{"compound": "ClCs₂F", "space_group": "R3̄m", "method": "SevenNet-0 (machine-learned potential)", "remark": "without LO-TO splitting", "highest phonon wavenumber at q = 0 (without LO–TO splitting) [cm^-1]": 158}
{"compound": "Mn₂Ni₅Pt", "space_group": "P4/mmm", "method": "PET-OMat-S (machine-learned potential)", "remark": "without LO-TO splitting", "highest phonon wavenumber at q = 0 (without LO–TO splitting) [cm^-1]": 275}
{"compound": "AgCuAl2", "space_group": "P-3m1", "method": "GGA-PBE", "remark": "without LO-TO splitting", "highest phonon wavenumber at q = 0 (without LO–TO splitting) [cm^-1]": 264}
{"compound": "MoS₄Sn", "space_group": "P6̄m2", "system": "+1.5% biaxial strain in the (0001) plane", "method": "r²SCAN+rVV10", "remark": "without LO-TO splitting", "highest phonon wavenumber at q = 0 (without LO–TO splitting) [cm^-1]": 418}